Simulation summary

compound	symmetry	theory	elastic modulus C33 [GPa]	elastic modulus C44 [GPa]	elastic modulus C66 [GPa]	measured
fcc copper	-	DFT-r2SCAN	202	91.5	91.5	C44 = 75.3 GPa (cubic, single crystal, 298 K, adiabatic), C66 = 75.2 GPa (single crystal)
CoF2	P42/mnm	rVV10	191	33.0	83.8	-
perovskite YTiO3	#62	DFT-HSE06	296	67.0	93.6	-
zincblende cadmium selenide	#216	DFT (LDA)	70.4	24.1	24.1	-
CeCu2Si2 (cerium copper silicide)	#139	optB86b-vdW	194	92.1	68.6	-
monoclinic indium niobate	-	r²SCAN+rVV10	297	69.6	64.1	-
pyrite iron disulfide	-	RPBE	368	106	106	C44 = 109.4 GPa (cubic, single crystal)
monazite-type cerium phosphate	-	r²SCAN0	197	54.2	50.0	-
diaspore (aluminum oxyhydroxide)	-	HSE06+D3	285	102	138	-
calcite-type cobalt carbonate	-	PBE+U	139	43.9	65.4	-
B1 lanthanum monosulfide	-	r²SCANh	204	24.3	24.3	-
Ca4LaO(BO3)3 (lanthanum calcium oxyborate)	#8	BLYP	145	32.2	38.2	-
skutterudite iridium triarsenide	-	PBE+D3	271	83.4	83.4	-
cobalt triantimonide skutterudite	-	vdW-DF-cx	199	52.2	52.2	-
LaRu4Sb12 (lanthanum ruthenium antimonide)	#204	r²SCAN0	236	46.8	46.8	-
orthorhombic perovskite samarium scandate	-	r²SCAN+D4	301	89.7	110	-